{"compound": "NbTl₃Se₄", "space_group": "I4̄3m", "method": "PBEsol", "energy of formation [eV/atom]": -0.5}
{"compound": "BaPAs", "space_group": "P2₁/m", "method": "PBEsol", "remark": "without LO-TO splitting", "top optical phonon [cm-1]": 366}
{"compound": "Zr2CN", "space_group": "P3m1", "method": "HSE06", "volume [Å³/atom]": 12}
{"compound": "ordered Si₀.₂₅Ge₀.₇₅", "space_group": "R3m", "method": "r2SCAN+rVV10", "volume [Å³/atom]": 22}
{"compound": "AcSr₂NaTe₃Se", "space_group": "Pm", "method": "HSE06", "highest zone-centre vibration of the computed cell [cm⁻¹]": 156.5, "energy of mixing from NaSr2AcTe4 and NaSr2AcSe4 in the P2/m structure [meV/atom]": 4.959}
{"compound": "BaP", "space_group": "P6̄m2", "method": "revPBE0", "calculated smallest direct gap [eV]": 1.988}
{"compound": "Ga₂Pt₂Rh", "space_group": "P3̄m1", "method": "HSE06", "calculated band gap [eV]": 0.0}
{"compound": "ZnHgMg₂Te₄", "space_group": "Pmm2", "system": "-0.8% (100) biaxial strain", "method": "PBEsol", "remark": "without LO-TO splitting", "top optical phonon [cm-1]": 263}